CaNi3Si2 [P6/mmm], neutral Si vacancy (VSi), vs. pure elements, 36 atoms/cell by HSE06 (remark: doubtful: it includes the strain energy of another functional's geometry) -> formation energy 2.03 eV
BaMnFeAs2 [I-4m2] by PBEsol (remark: doubtful) -> density of states within about 0.4 eV of the Fermi level 0.772 states/eV per atom, spin polarisation near the Fermi level 16.91 %, largest spin moment on one atom 2.747 μB
TaW2Mo3 [P4/mmm], vanadium-for-Ta substitution, 1/4 substitution by r2SCAN-L -> density of states within about 0.4 eV of the Fermi level 0.500 states/eV per atom
InGa3P3Sb [P3m1] by optPBE-vdW -> calculated gap between filled and empty levels 0.000 eV
ZrSe3 [P21/m], Zn-for-Se substitution (ZnSe) (site 2 of 3), 1/24 substitution by LDA (remark: doubtful: it includes the strain energy of another functional's geometry) -> substitution energy -0.19 eV
CaCoSb2 [P4/nmm] by PBEsol -> formation energy -0.49 eV/atom
Rb2IrO2F4 [C2/m], (110) surface, 15.5 Å film by LDA -> density of states within about 0.2 eV of the Fermi level 0.566 states/eV per atom, spin polarisation near the Fermi level 96.85 %, largest spin moment on one atom 0.402 μB
ZrS [I41md], W-for-Zr substitution (WZr), 1/18 substitution by PBEsol -> substitution energy 3.94 eV
Sc2RuPd [P4/mmm] by HSE06 -> density of states within about 0.2 eV of the Fermi level 0.268 states/eV per atom, mean Fermi velocity 5.654 10⁵ m/s
La2PdIn2 [C2/m], (110) surface, 11.2 Å film by optPBE-vdW -> work function 3.16 eV
Ir3Rh3Co10 [C2] by SOGGA -> density of states within about 0.4 eV of the Fermi level 1.503 states/eV per atom, spin polarisation near the Fermi level -22.90 %, largest spin moment on one atom 1.669 μB
SrCuGe [P4/nmm], neutral native Ge interstitial (Ge_i), periodic cell with 24 atoms by HISS -> density of states within about 0.4 eV of the Fermi level 0.304 states/eV per atom
V2Mo2Al3(0001) surface [R-3m], slab thickness = 6.1 Å by HSE06 -> work function 4.33 eV
Pt2NiZn(100) surface [I4/mmm], slab thickness = 3.9 Å by PBEsol -> work function 5.13 eV
HfZrN2 [Pmmn] by r2SCAN -> density of states within about 0.2 eV of the Fermi level 0.265 states/eV per atom
MnSnIn4S8 [R3m], neutral native S interstitial (S_i), periodic cell with 28 atoms by HSE06 (remark: not the ground state; doubtful: the cells may be in different spin or electronic states, so their differences needn't come from the stated change) -> density of states within about 0.4 eV of the Fermi level 0.115 states/eV per atom, spin polarisation near the Fermi level 30.40 %, net spin moment of the cell 5.756 μB, largest spin moment on one atom 3.675 μB
Cd2HgSeTe2 [P3m1], neutral H interstitial, 36-atom cell, from the pure elements by PBEsol (remark: doubtful) -> formation energy 1.26 eV
La4AlSn3 [Pmm2], neutral La vacancy (VLa) (next to 7 Sn), periodic cell with 32 atoms by PBEsol -> density of states within about 0.4 eV of the Fermi level 0.868 states/eV per atom
Al4NP3 [R3m], (11-20) surface, 7.4 Å film by HISS -> calculated smallest direct gap 2.849 eV
Fe9AlGa2 [P-3m1] by WC -> density of states within about 0.4 eV of the Fermi level 0.701 states/eV per atom, spin polarisation near the Fermi level -20.13 %, largest spin moment on one atom 2.311 μB
InGaF6(11-20) surface [R-3], slab thickness = 5.2 Å by r2SCAN -> ionization energy 10.23 eV
Eu2Hf2O7 pyrochlore by EV93 -> density of states within about 0.4 eV of the Fermi level 0.587 states/eV per atom, spin polarisation near the Fermi level 99.01 %, largest spin moment on one atom 6.052 μB
SrNiGe3 [I4mm], neutral Sr vacancy (VSr), periodic cell with 25 atoms by r2SCAN+SOC -> density of states within about 0.4 eV of the Fermi level 0.363 states/eV per atom
GdO2 [C2/m], (010) surface, 3.9 Å film by PBEsol -> mean distance to the nearest neighbour 1.908 Å, distance between the film's outermost nuclei 2.031 Å, shortest distance between two atoms 1.485 Å